Pca2_1 ZrO2 (011) slab in vacuum (12 cation layers), polar axis: c, cell area: 38 Å², adsorbed H2O: 3 per face, H⁺ moved from positive to negative face: 1 | r²SCAN on r²SCAN+rVV10 geometries (remark: not checked against measurements; the bare film is only metastable) | E_ads(H2O) per cell vs. the bare slab (negative = favourable) -9.777 eV
Pca2_1 HfO2 (101) slab in vacuum (12 cation layers), P ∥ c, OH⁻(ads) on the P+ face and H⁺(ads) on the P− face, 1 of each per 36 Å² cell | one-shot HSE06 on r²SCAN+rVV10 orbitals and geometries (remark: not checked against measurements; the bare film is only metastable) | reaction energy relative to the bare film per pair of charges added to the surfaces, with uptake of H2O (negative if favorable) -3.622 eV
Pca2_1 Hf0.5Zr0.5O2 (011) slab in vacuum (8 cation layers), polar c axis, alternating Hf/Zr planes, 1 × (O → NH) per 37 Å² surface cell on each side | HSE06 on r²SCAN+rVV10 geometries (remark: not checked against measurements; includes the effect of the field from its faces' net charge; the bare film is only metastable; it may have no barrier to the lower form; only metastable) | reaction energy relative to the bare film per O replaced by NH, with NH3 consumed and H2O released (negative if favorable) 1.019 eV
(0001)-cut slab of B4 (wurtzite, P63mc) AlN with 6 cationic layers and vacuum on both sides, 2×2 lateral supercell (A = 33 Å²), F⁻ anions added on the positive polar face and H⁺ cations on the negative one, 3 per face | r²SCAN on r²SCAN+rVV10 geometries (remark: not checked against measurements; the bare film is only metastable) | reaction energy relative to the bare film per pair of charges added to the surfaces, with uptake of HF (negative if favorable) -5.457 eV